Computed values

- GeSe, Te substituting for Se in a sheet, 1 in 18: DFT (LDA) calculated max. energy gap near EF 1.069 eV, calculated energy gap between occupied and unoccupied states 1.069 eV
- B20 nickel monosilicide: DFT (LDA) density of states within about 0.2 eV of the Fermi energy 0.329 states/eV per atom
- SrSnP (100) (P4/nmm), 10.8 Å film: DFT-r2SCAN (remark: doubtful: it includes the strain energy of another functional's geometry) surface energy σ 0.75 J/m2
- TiMoC (P3m1), substitutional O impurity at the C site (OC), 25% O: rSCAN density of states within about 0.4 eV of the Fermi energy 0.441 states/eV per atom
- rock-salt TiN (Fm-3m), (001) surface, 4.2 Å film: revPBE density of states within about 0.2 eV of the Fermi energy 0.564 states/eV per atom
- PbSn3O4 (Amm2), freestanding sheet, 1 layer: PBE+D3(BJ) (remark: doubtful) electron affinity 2.71 eV
- ordered Sn0.5Ge0.25Si0.25O2 (Cmmm), neutral O vacancy (VO) (next to 1 Ge and 2 Sn), 24-atom cell: DFT-PBEsol average outward displacement of the defect's nearest neighbors -0.112 angstrom, maximum host-atom displacement Δr_max 0.193 angstrom
- ordered Na0.5Li0.5CuO (Immm): DFT-PBEsol volume per atom 13.3 A^3/atom